freestanding ZrO2 membrane with (011) faces and 8 cation layers, derived from the polar oIII polymorph (Pca2_1), polar axis c, with 1 NH3 taken up on each face per 38 Å² cell by r2SCAN+rVV10 (remark: not checked against measurements; it may have no barrier to the lower form; only metastable) -> average cation–NH2 bond length for 1-fold coordinated NH2 on the negative polar surface 2.05 Å, mean net charge from Bader analysis of NH2 with 1 cation neighbour on the polarisation's negative face -0.58 e, mean cation–O bond length for 2-coordinate O on the negatively polarized surface 2.03 Å, avg. O Bader charge (bound to 2 cations, negative polar face) -1.27 e, mean cation–O bond length for 3-coordinate O on the negatively polarized surface 2.11 Å, avg. O Bader charge (bound to 3 cations, negative polar face) -1.31 e
freestanding HfO2 membrane with (100) faces and 6 cation layers, derived from the antipolar orthorhombic Pbca polymorph, indexed on a 10.0 × 5.2 × 5.0 Å cell, with 2 NH3 taken up on each face per 26 Å² cell by r2SCAN+rVV10 (remark: not checked against measurements) -> mean cation–NH2 bond distance for 1-fold coordinated NH2 at the surface 2.15 Å, mean Bader charge of surface μ_1-NH2 -0.62 e, mean cation–NH3 bond distance for 1-fold coordinated NH3 at the surface 2.32 Å, mean Bader charge of surface μ_1-NH3 0.05 e, average bond length of 2-fold coordinated surface O 2.03 Å, mean net Bader charge of surface O coordinated to 2 metal atoms -1.28 e